First-principles data

P42/nmc tetragonal ZrO2, Y on 6.25% of cation sites, compensating O vacancies on 1.56% of O sites, zero external stress, random alloy modelled by one Zr30Y2O63 SQS
functional: HSE06 on r²SCAN+rVV10 geometries
remark: not checked against measurements
energy of the highest filled state with respect to the polar Pca2_1 phase's, with the anions as the alignment reference: -0.14 eV
CBO with respect to the polar Pca21 phase, aligned at the anions: 0.68 eV

Bi:ZrO2 in the antipolar Pbca phase, 6.25 cation% Bi, with compensating V_O on 1.56% of O sites, zero external stress, random alloy modelled by one Zr30Bi2O63 SQS
functional: HSE06 on r²SCAN+rVV10 geometries
remark: not checked against measurements
energy of the highest filled state with respect to the polar Pca2_1 phase's, with the anions as the alignment reference: 0.03 eV
CBO with respect to the polar Pca21 phase, aligned at the anions: -0.03 eV

Sc:HfO2 in the antipolar Pbca phase, 6.25 cation% Sc, with compensating V_O on 1.56% of O sites, zero external stress, random alloy modelled by one Hf30Sc2O63 SQS
functional: HSE06 on r²SCAN+rVV10 geometries
remark: not checked against measurements
energy of the highest filled state with respect to the polar Pca2_1 phase's, with the anions as the alignment reference: -0.11 eV
CBO with respect to the polar Pca21 phase, aligned at the anions: -0.04 eV

Sm-doped m-ZrO2 (P21/c), 12.5 cat% Sm, with 3.12% compensating O vacancies, zero external stress, random alloy modelled by one Zr28Sm4O62 SQS
functional: HSE06 on r²SCAN+rVV10 geometries
remark: not checked against measurements; a more distorted form of the stress-free polar phase is lower; 4f levels left out
energy of the highest filled state with respect to the polar Pca2_1 phase's, with the anions as the alignment reference: -0.05 eV
CBO with respect to the polar Pca21 phase, aligned at the anions: 0.00 eV